DFT results

Compound	Case	Theory	Result
gaseous Te(NH2)2⁻	doublet, anion of: diamidotellurium	ωB97X-D3(BJ)	Te-N distance (center to ligand) 2.231 Å; N-Te-N angle 151 degrees
gaseous Te(NMe2)⁻	singlet, anion of: (dimethylamido)tellurium	ωB97X-D3(BJ)	Te-N distance 2.096 Å
gaseous Te(NH2)2	name: diamidotellurium	ωB97X-D3(BJ)	Te-N distance (center to ligand) 1.999 Å; N-Te-N angle 106 degrees
gaseous Te(hmds)2	hmds: bis(trimethylsilyl)amido	PBE0-D3(BJ)	Te-N distance (centre to ligand) 2.032 Å; intrinsic atomic orbital charge on the central Te 0.65 e; Bader charge on the central Te 0.92 e